Computed values

## CaY3Mg6 (No. 11)
r²SCAN results
magnetic moment per atom: 0.07 μB per atom

## NiRuAl2 (No. 123)
r²SCAN results
magnitude of the Ru quadrupole coupling constant: 8.19 MHz
highest Ru NQR frequency: 2.46 MHz
principal EFG component Vzz at the Al site: 1.44 ×10²¹ V/m²
EFG asymmetry parameter η at the Al site: 0.77
magnitude of the Al quadrupole coupling constant: 5.11 MHz
highest Al NQR frequency: 1.40 MHz

## K3NiNp2O9 (P3m1)
r2SCAN+U results
mean K Bader volume: 16.9 Å3
mean Ni Bader volume: 9.2 Å3
mean Np Bader volume: 13.5 Å3
mean O Bader volume: 13.8 Å3

## Mg3Ni2Cu (No. 65)
r²SCAN results
minimum Mg–Ni interatomic distance: 2.61 Å
minimum Mg–Cu interatomic distance: 2.64 Å

## Au5InSi (P4/mmm)
r²SCAN results
lightness in the CIE L*a*b* color space: 87
CIE 1976 a* coordinate: 0.00
b* value: 9
CIELAB chroma: 9

## YMg2Au4Sn (No. 166)
r²SCAN results
mean imaginary part of the interband dielectric function from 800 to 2500 nm: 41

## Cs2S2O3·H2O (No. 12)
r²SCAN results
minimum H–O interatomic distance: 0.98 Å
minimum S–O interatomic distance: 1.48 Å
nearest-neighbour spacing d(S–S): 2.05 Å
minimum Cs–O interatomic distance: 3.06 Å

## CsCeTe2 (No. 166)
r2SCAN+rVV10 results
mean atomic volume: 42.1 Å³ per atom

## Ga3Bi (No. 194)
r²SCAN results
ħω_p: 7.23 eV
Fermi-surface rms average of vF: 10.8 ×10⁵ m/s
ρ0 × λ: 10.7 ×10⁻¹⁶ Ω m²
minimum plasma energy ħω_p: 6.58 eV
max. plasma freq.: 8.37 eV
ρ × λ (best axis): 8.54 ×10⁻¹⁶ Ω m²

## Ba2SrZn9 (R-3m)
r²SCAN results
absorption cross section per unit volume of a small sphere in water from 400 to 700 nm: 17 μm²/μm³
absorption cross section per unit volume of a small sphere in water from 700 to 1350 nm: 5.9 μm²/μm³

## KCu2TaS4 (No. 40)
HSE results
computed band gap: 3.04 eV

## CaLa2Cu2Zn2Si4 (No. 71)
r²SCAN results
principal EFG component Vzz at the Zn site: -3.14 ×10²¹ V/m²
EFG asymmetry parameter η at the Zn site: 0.29
magnitude of the Zn quadrupole coupling constant: 9.26 MHz
highest Zn NQR frequency: 2.73 MHz

## Zr2Bi (I4/mmm)
r²SCAN results
N(EF) with SOC: 0.62 per eV per atom

## (AsCl4)(AsF6) (No. 85)
r2SCAN+rVV10 results
As 4s PDOS per atom integrated over occupied states: 0.9
DOS-weighted average of E − E_VBM over occupied As 4s states: -11.03 eV
As 4p PDOS per atom integrated over occupied states: 1.2
DOS-weighted average of E − E_VBM over occupied As 4p states: -4.35 eV
Cl 3p PDOS per atom integrated over occupied states: 5.0
DOS-weighted average of E − E_VBM over occupied Cl 3p states: -1.40 eV

## Na3CeY2Se6 (C2/m)
r2SCAN+rVV10 results
density of states effective mass for electrons: 1.1 mₑ
effective density of states for electrons at T = 300 K: 2.9e+19 per cm³
energy difference from the first conduction band to the next with the same spin: 0.09 eV
energy separation to the opposite-spin conduction band minimum: 0.07 eV
hole DOS mass mdh: 22 mₑ
Nv at 300 K: 2.6e+21 per cm³

## MoCr2Pd9 (No. 123)
r²SCAN results
mean atomic volume: 14.9 Å³ per atom